Computed values

crystal  space group  case  method  remark  result
MIM structure with a monoclinic ZrO$_2$(010) dielectric, TiN(001) electrodes and 5.5 × 10¹⁴ cm⁻² of excess O  -  O atom (bonded to 1 Ti at 1.98 Å and 2 Zr at 2.04 to 2.17 Å; 2.5 Å from the defect's centre; 1.9 Å into the monoclinic ZrO2(010) from the electrode's outer plane) at an O vacancy (2.0 Å into the monoclinic ZrO2(010) from the electrode's outer plane) in a stack  PBEsol ΔSCF on r2SCAN geometries  atoms' shifts narrowly missed their lab check; one small model of the interface; includes a wider rearrangement of the stack; atoms move off their sites; the defect has rebonded away from its first site; the shift's zero is unsure by a few tenths of an eV  O 1s BE shift (zero at the mean line of defect-free monoclinic ZrO$_2$(010), 3–5.5 Å from the metal) -0.14 eV; initial-state component of the O 1s CLS vs. the mean line in pristine m-ZrO$_2$(010) at 3–5.5 Å from the metal 0.14 eV; total minus initial-state O 1s binding-energy shift, both referenced to the average 3–5.5 Å from the metal in monoclinic ZrO$_2$(010) without the defect -0.28 eV
InGaZnO$_4$ in a low-density amorphous state at 5.24 g/cm³  -  O atom (neighbours Ga at 1.81 Å (which has 4 O), Zn at 1.93 Å (5 O), In at 2.20 Å (4 O); 2.78 Å from the defect) at interstitial H (charge -1; as H on metal; nearest metals In at 1.8 Å, In at 2.8 Å, Ga at 3.0 Å, Zn at 3.2 Å and In at 3.3 Å)  r2SCAN ΔSCF  not checked against measurements; a learned potential made the glass; usually not the lowest form at this charge; includes a lasting rearrangement of the glass; without the cell's charged background, about 0.2 eV higher per unit of positive charge  E$_B$(O 1s) − ⟨E$_B$(O 1s, defect-free film)⟩ -0.47 eV
SiO2 on Si(001) (model 4)  -  O atom (bonded to 1 H at 0.96 Å and 1 Si at 1.61 Å with an angle of 120°; 3.3 Å into the amorphous SiO2 from the interface) in a stack  HSE06 ΔSCF  atoms' shifts narrowly missed their lab check; one small model of the interface  O 1s core-electron binding energy shift (ΔCEBE), with the a-SiO$_2$ interior average set to zero 0.12 eV
α-cristobalite SiO$_2$(101) surface with 4.9 single silanol groups per nm²  -  O atom (in C2H4O; bonded to C, and to Si of the surface) of reacted MeCHO (turned into C2H5O2 (with OH from the slab, on Si)), coverage 0.61 per nm²  r2SCAN ΔSCF on r2SCAN+rVV10 geometries  not checked against measurements; other products may be lower  core-level O 1s binding-energy shift (relative to O bonded to C in gaseous MeCHO) -0.58 eV; initial-state part of the O 1s shift (relative to O bonded to C in gaseous MeCHO) 0.62 eV; final-state (screening) part of the O 1s shift (relative to O bonded to C in gaseous MeCHO) -1.20 eV
GaN capped with SiO$_2$ on its polar surfaces  -  O atom (bonded to 1 Si at 1.60 Å and 1 Ga at 1.79 Å with an angle of 108°; 2.8 Å into the amorphous SiO2 from the interface at the N face (000-1) of GaN) in a stack  HSE06 ΔSCF  atoms' shifts narrowly missed their lab check; one small model of the interface  O 1s core-electron binding energy shift (ΔCEBE), with the a-SiO$_2$ interior average set to zero -1.60 eV
monoclinic HfO2  P21/c  interstitial H next to interstitial O, charge -1, atom: O with 1 H at 0.97 Å, 3 Hf at 2.17 to 2.37 Å and 6 O at 2.29 to 2.61 Å, part of the defect  r2SCAN ΔSCF  such values missed their lab check  ΔE$_B$(O 1s) relative to the perfect-crystal O site average 0.73 eV; initial-state component of the O 1s XPS chemical shift, referenced to the mean of all oxygen sites in the defect-free crystal 0.18 eV; core-hole screening component of the O 1s XPS chemical shift with respect to the mean over oxygen sites in the defect-free crystal 0.55 eV
monoclinic HfO2(010) between TiN(001) electrodes  -  O atom (bonded to 1 Ti at 2.02 Å and 2 Hf at 2.02 to 2.09 Å; 2.7 Å from the defect's centre; 2.0 Å into the monoclinic HfO2(010) from the electrode's outer plane) at C on O's site (2.2 Å into the monoclinic HfO2(010) from the electrode's outer plane) in a stack  PBEsol ΔSCF on r2SCAN geometries  atoms' shifts narrowly missed their lab check; one small model of the interface; the stack has a lower, rebuilt form; includes a wider rearrangement of the stack  ΔE$_B$(O 1s) relative to the same atom in the defect-free system -1.10 eV; O 1s chemical shift due to initial-state effects, relative to the same atom in the defect-free system -0.87 eV; final-state (screening) contribution to the O 1s binding energy shift relative to the same atom in the defect-free structure -0.23 eV
pristine RuAl(110)  -  O atom (in C3H9OSi; bonded to Si, and to 2 Al and Ru of the surface) of reacted SiMe3(OMe) (split into C3H9OSi (on Al and Ru) and CH3 (on Al and Ru)), coverage 1.00 per nm²  PBEsol ΔSCF on r2SCAN+rVV10 geometries  not checked against measurements; other products may be lower  core-level O 1s binding-energy shift (relative to O bonded to C and Si in gaseous SiMe3(OMe), after adding the adsorbate-free surface's work function) -1.43 eV
amorphous In$_2$O$_3$ (a-In$_2$O$_3$)  -  O atom (neighbours In at 2.13 Å (which has 5 O), In at 2.15 Å (6 O), In at 2.51 Å (6 O), In at 2.54 Å (6 O); 1.97 Å from the defect) at an O vacancy (charge +2; the missing O was bonded to 4 In; nearest metals In at 2.0 Å, In at 2.4 Å, In at 2.5 Å, In at 2.7 Å and In at 3.2 Å)  r2SCAN ΔSCF  not checked against measurements; a learned potential made the glass; includes a lasting rearrangement of the glass; without the cell's charged background, about 0.2 eV higher per unit of positive charge  E$_B$(O 1s) − ⟨E$_B$(O 1s, defect-free film)⟩ 0.43 eV
amorphous Al$_2$O$_3$ film on amorphous InGaZn$_4$O$_7$  -  O atom (bonded to 1 H at 0.98 Å and 2 Al at 1.82 to 1.91 Å; bonded to the added H; 1.8 Å into the amorphous Al2O3 from the interface) at an O vacancy with added 2 H (charge +4; 1.6 Å into the amorphous Al2O3 from the interface) in a stack  HSE06 ΔSCF  atoms' shifts narrowly missed their lab check; one small model of the interface; includes a wider rearrangement of the stack; atoms move off their sites; the passivant doesn't stay bonded at the defect; includes this model's interface dipole  O 1s core-level shift with respect to the mean binding energy in the interior of a-InGaZn$_4$O$_7$ without the defect 3.74 eV
amorphous phase of In-Ga-Zn-O with 2:2:1 cation stoichiometry  -  O atom (neighbours Ga at 1.96 Å (which has 4 O), Zn at 2.01 Å (4 O), Zn at 2.09 Å (4 O), In at 2.14 Å (5 O)), defect-free, quenched sample 5  r2SCAN ΔSCF  not checked against measurements; a learned potential made the glass  E$_B$(O 1s) − ⟨E$_B$(O 1s, defect-free film)⟩ 0.76 eV
amorphous phase of In-Ga-Zn-O with 1:1:2 cation stoichiometry  -  O atom (neighbours Zn at 1.90 Å (which has 4 O), Zn at 1.91 Å (4 O), Zn at 1.97 Å (4 O); 3.0 Å from the defect) at an O vacancy holding one H (charge -1; as H on metal; the missing O was bonded to 2 Ga and 1 Zn; nearest metals Ga at 1.6 Å, Zn at 2.0 Å, In at 3.0 Å, Zn at 3.2 Å and Zn at 3.4 Å)  HSE06 ΔSCF on r2SCAN geometries  not checked against measurements; a learned potential made the glass; it may ionize in a larger cell; metals trap two of the electrons, and in HSE06 such forms are almost never as stable as charge +1; includes a lasting rearrangement of the glass; without the cell's charged background, about 0.2 eV higher per unit of positive charge  E$_B$(O 1s) − ⟨E$_B$(O 1s, defect-free film)⟩ -0.86 eV